Formula, Space group, Theory, Result
monoclinic Na2YNpTe4, P2/m, r2SCAN+rVV10 shifted to the HSE06 gap, refractive index n (λ → ∞) 2.62; optical permittivity ε_opt 6.87; refractive index at 589 nm 3.11; long-wavelength birefringence 0.280; Δn at 589 nm 0.739; lowest photon energy with direct absorption coefficient α_dir ≥ 1 μm⁻¹ 1.83 eV
monoclinic HfZrTiNi2Pd2As4, Pm, r²SCAN, mean net atomic charge of Hf from Bader analysis 1.73 e; mean net atomic charge of Zr from Bader analysis 1.69 e; mean net atomic charge of Ti from Bader analysis 1.41 e; mean net atomic charge of Ni from Bader analysis -0.13 e; mean net atomic charge of Pd from Bader analysis -0.48 e; mean net atomic charge of As from Bader analysis -0.90 e
Ti3Te3S, P21/m, r²SCAN, Ti 3d contribution to N(EF) in states per eV per Ti atom 0.81; Te 5s contribution to N(EF) in states per eV per Te atom 0.007; Te 5p contribution to N(EF) in states per eV per Te atom 0.16; S 3p contribution to N(EF) in states per eV per S atom 0.032
HfPd8Al2, Immm, r²SCAN, Drude plasma frequency 4.32 eV; root-mean-square Fermi velocity 5.65 ×10⁵ m/s; λ × ρ0 16.4 ×10⁻¹⁶ Ω m²; minimum plasma energy ħω_p 3.89 eV; maximum Drude plasma frequency 4.71 eV; product of resistivity and electron mean free path along the most favourable axis 14.2 ×10⁻¹⁶ Ω m²
tetragonal Sr3CaMn2FeO10, I4mm, r2SCAN+U, Sr 4d contribution to N(EF) in states per eV per Sr atom 0.003; Ca 3d contribution to N(EF) in states per eV per Ca atom 0.007; Mn 3d contribution to N(EF) in states per eV per Mn atom 0.12; Fe 3d contribution to N(EF) in states per eV per Fe atom 0.31; O 2p contribution to N(EF) in states per eV per O atom 0.14
YPd2Pt, P4/mmm, r²SCAN, 4d orbital population per Y atom (occupied states) 2.0; occupied Y 4d band centre relative to EF -2.95 eV; 4d orbital population per Pd atom (occupied states) 9.3; occupied Pd 4d band centre relative to EF -2.62 eV; 5d orbital population per Pt atom (occupied states) 9.1; occupied Pt 5d band centre relative to EF -2.75 eV
cubic MgMnNiRh, F-43m, r²SCAN, volume 14 A^3/atom
CuNi2(PO4)2, P21/c, r2SCAN+U, elastic constant C44 44.6 GPa; elastic constant C55 41.9 GPa; elastic constant C66 71.8 GPa; elastic constant C15 7.0 GPa; elastic constant C25 1.8 GPa; elastic constant C35 1.6 GPa
orthorhombic TlSrAlF6, Imma, r²SCAN, energy separation ΔE to the next valence band 0.10 eV
HfRuIr2, P4/mmm, r²SCAN, σ_abs/V for a small spherical nanoparticle in water at λ = 400–700 nm 14 μm²/μm³; σ_abs/V for a small spherical nanoparticle in water at λ = 700–1350 nm 4.0 μm²/μm³
monoclinic Rb2ScF5, C2/m, r²SCAN, modulus of rigidity 19.3 GPa; Young's modulus 48.8 GPa; Poisson's ratio σ 0.26; ρ_calc 3.73 g/cm^3; B 33.6 GPa; universal elastic anisotropy (AU) 0.14
tetragonal ZrTa2Nb3, P4/mmm, r²SCAN, volume 19 A^3/atom
tetragonal Ba2PtBi5, I4mm, r2SCAN+rVV10, spectral reflectance R(λ) at 450 nm 50 %; spectral reflectance R(λ) at 550 nm 56 %; spectral reflectance R(λ) at 633 nm 56 %; spectral reflectance R(λ) at 650 nm 56 %
triclinic MnV(PO4)2, P1, HSE06, calculated smallest direct gap 1.85 eV
monoclinic SmTiO3Cl, C2/m, r²SCAN, ⟨V_Bader⟩(Sm) 15.9 Å^3; ⟨V_Bader⟩(Ti) 7.0 Å^3; ⟨V_Bader⟩(O) 14.0 Å^3; ⟨V_Bader⟩(Cl) 28.2 Å^3
trigonal Y3Te2S, P-3m1, r2SCAN+rVV10, imaginary part of the interband dielectric function at 3 eV 3.3; imaginary part of the interband dielectric function at 5 eV 7.5
tetragonal Hf2Co2In, P4/mbm, r²SCAN, volume 17 A^3/atom
orthorhombic ZrNbMn, Imma, r²SCAN, formation energy per atom 0.0 eV/atom
rhombohedral Mg2Au4ZnAl, R-3m, r²SCAN, hyperbolic bandwidth 0.00 eV; mean imaginary part of the interband dielectric function from 800 to 2500 nm 28
trigonal Ba3Pd4Zn2In2, P-3m1, r²SCAN, imaginary part of the interband dielectric function at 0.5 eV 59; imaginary part of the interband dielectric function at 0.75 eV 36; imaginary part of the interband dielectric function at 1 eV 23; imaginary part of the interband dielectric function at 1.25 eV 22; imaginary part of the interband dielectric function at 1.5 eV 21; imaginary part of the interband dielectric function at 2 eV 14
cubic W6Fe6C, Fd-3m, r²SCAN, elastic constant C11 438 GPa; elastic constant C12 179 GPa; elastic constant C44 137 GPa
Sr2NdTaO6, P21/c, r²SCAN, magnitude of e²qQ/h at the Ta site 373 MHz; highest Ta NQR frequency 74.9 MHz
CuAl2Cr3Se8, R3m, r²SCAN, spacing between the uppermost valence band and the next one of like spin 0.00 eV
cubic Ta3CoAl2C, Fd-3m, r²SCAN, σ_abs/V for a small spherical nanoparticle in water at λ = 400–700 nm 14 μm²/μm³; σ_abs/V for a small spherical nanoparticle in water at λ = 700–1350 nm 4.7 μm²/μm³